According to HSE06 ΔSCF, an O atom (bonded to 3 Al at 1.75 to 2.02 Å; 2.8 Å from the defect's centre; 3.1 Å into the amorphous Al2O3 from the interface) at an O vacancy (charge 0; 2.0 Å into the amorphous Al2O3 from the interface) in a stack of amorphous InGaZnO4 capped with amorphous Al2O3 (remark: atoms' shifts narrowly missed their lab check; one small model of the interface; includes a wider rearrangement of the stack; not converged with the cell's size) has an E_B(O 1s, with defect) − E_B(O 1s, same atom without defect) of 0.19 eV.

At the r2SCAN+rVV10 level, the reaction MoHOBr2* + H2 → MoH2Br2(OH)* on Si(100)-(2×1), with one H on each dimer atom, carrying the product of MoO2Br2 → MoOBr2(H)* + O* (with what it took from the surface in brackets) (slab cell with a surface area of 1.18 nm²) shows a d_H-O (new bond, product state) of 0.96 Å and a d_Mo-H (new bond, product state) of 1.66 Å.

According to DD-PBE0 on HSE06 geometries, a Co interstitial defect (Co_i) in wurtzite gallium mononitride [P6_3mc] (charge +1, spin 1, about C3v symmetry, nucleus: Ga with 4 N at 1.94 to 1.96 Å, 3.81 Å from the atom with the most spin, mean of 3 alike) (remark: the isotropic part lacks core polarization) has a gallium-69 contact hyperfine constant of -0.79 MHz and a b(⁶⁹Ga) (axial hf term, A∥ = a + 2b) of -0.34 MHz.

At the ωB97M-V without VV10//ωB97X-D3(BJ) level, gaseous B(vinyl)Cl2 (name: dichloro(vinyl)borane) shows an electric dipole moment of 1.89 D.

At the HISS level, Si on Al's site in wurtzite AlN [P63mc] (net spin 1 μB at charge 0 and 0 μB at charge -1) (remark: one charge is never the lowest (negative U); such values missed their lab check) shows an emission bandwidth at 0 K for hole capture by a center of charge -1 of 0.68 eV.

At the HSE06 on r2SCAN geometries level, the recoil ejection of Cl from the surface of α-quartz SiO2(0001) with 9.7 geminal silanols per nm², then modified (OH replaced by Cl: 0.7 per nm²) (Cl recoil perpendicular to and away from the surface, outermost site, 1 Cl–Si surface bond, cell area 1.44 nm², 0 K) (remark: not checked against measurements) shows a vertical dissociation energy for removing a neutral chlorine atom at fixed geometry of 5.04 eV.

At the r2SCAN+rVV10 level, a 2D In2S3 monolayer of the α-In2Se3 structure type (at -1% biaxial strain, uniform polarization reversal at fixed lattice, starting with the fourfold metal below and sixfold above, s is the path length over all atoms) (remark: not checked against measurements) shows a height of the middle anion above the metals' mean at s = 5.61 Å of -0.37 Å.

At the ωB97X-D3(BJ) level, gaseous CHCl=CHCl⁻ (doublet, much stretched, anion of: (Z)-1,2-dichloroethylene) shows a lowest net atomic charge on Cl from Hirshfeld population analysis of -0.62 e, a maximum Hirshfeld atomic charge q_max(Cl) of -0.19 e, a lowest integrated spin density on a single Cl atom (Hirshfeld partitioning) of 0.11 and a highest Hirshfeld-partitioned spin population at a single Cl center of 0.29.

At the HSE06 on r2SCAN geometries level, a Ga atom (neighbours O at 1.77, 1.89 and 1.90 Å; nearest metal Ga at 2.51 Å; 2.41 Å from the defect) at an O vacancy holding one H (charge 0; as H on metal; the missing O was bonded to 3 Ga; nearest metals Ga at 1.7 Å, Ga at 1.8 Å, Ga at 2.4 Å, Ga at 3.4 Å and Ga at 3.7 Å) in gallium zinc oxide (amorphous, 5 Ga per 1 Zn) (remark: a learned potential made the glass; this form is never the stable one in HSE06) shows a l = 0 component of the spin population in the atom's PAW augmentation sphere of 0.034 electrons, an atomic p spin population (PAW sphere) of 0.085 electrons and a local d spin magnetization in the PAW sphere of 0.028 electrons.

At the ωB97X-D3(BJ) level, the gas-phase reaction MoCl5 + Si(OH)(OSiH3)3 → Mo(OSi(OSiH3)3)Cl4 + HCl (second reactant: a molecular model of a lone silanol; surface modeled: silica) shows a length of the newly formed Mo–O bond in the first product of 1.76 Å, a Mayer bond order of the new Mo-O bond in the first product of 1.16, a Hirshfeld charge of Mo in the first product of 0.75 e, a d(H–Cl) of the new bond in the second product of 1.28 Å and a H-Cl Mayer BO (bond formed, product 2) of 0.99.

At the r2SCAN with half a core hole level, an O atom (neighbours Ga at 1.87 Å (which has 4 O), Ga at 1.87 Å (4 O), Ga at 1.88 Å (4 O)) in amorphous mixed oxide of indium, gallium and zinc in the atomic proportions 1:3:2 (pristine, quenched model 4, 1 eV broadening, energies calibrated against the measured ZnO peak) (remark: such values missed their lab check; a learned potential made the glass) shows an O K-edge XANES onset energy at σ = 0.25 Mb of 533.32 eV, an O K-edge XAS centroid (528–548 eV) of 539.42 eV, an O K-edge XAS peak position (1st of 2 peaks) of 535.9 eV and an O K-edge absorption peak energy (2nd of 2 peaks) of 538.0 eV.

At the optB88-vdW//rev-vdW-DF2 level, the reaction Nb(Cp)* → Nb* + (Cp)* on Si-terminated NbSi2(10-12) (remark: the same calculation in rev-vdW-DF2 missed its lab check; a much lower path may exist; DFT didn't follow the whole path) shows an E_a from the adsorbed reactant of 2.98 eV.